Computed values

[DFT (PBEsol)] ordered Sc0.5In0.25Al0.25N in Cmmm, orthorhombic: formation enthalpy = -1.25 eV/atom
[DFT (PBEsol)] Ag2CuIn in P-6m2, hexagonal: Debye temperature (elastic) = 220.5 K
[DFT (PBEsol)] CsCl-type AuZn: mean density of states in a window of roughly ±0.2 eV centred on EF = 0.232 states/eV per atom, ⟨vF⟩ = 14.81 10⁵ m/s, orientationally averaged unscreened plasma frequency = 9.469 eV, orientation-averaged ρλ product = 8.177 10⁻¹⁶ Ω m²
[HSE06@PBE] NaSrP in P-62m, hexagonal: calculated direct band gap = 2.148 eV
[PET-OMAD-S (machine-learned potential)] BaCd2Sb2 in P-3m1, trigonal: K0 = 40 GPa
[GFN1-xTB (tight binding)] ZrS in P4/nmm, tetragonal: mean density of states in a window of roughly ±0.2 eV centred on EF = 3.601 states/eV per atom, ⟨vF⟩ = 0.799 10⁵ m/s
[optB88-vdW] body-centered cubic Ta, -1.5% equibiaxial strain in (001): mean density of states in a window of roughly ±0.2 eV centred on EF = 1.353 states/eV per atom, ⟨vF⟩ = 5.917 10⁵ m/s, E(ε) − E(0) = 5.749 meV per atom, average in-plane stress (tensile positive) = -3.623 GPa
[DFT (PBEsol)] C15 Laves phase TaV2, +1% equibiaxial strain in (001): mass per unit volume = 10.64 g cm⁻³, ⟨dNN⟩ = 2.626 Å, shortest center-to-vertex distance in the V coordination polyhedron = 2.489 Å, longest V–X distance (X = first-shell neighbor) = 2.518 Å, out-of-plane strain ε⊥ for the (001) orientation = -1.287 %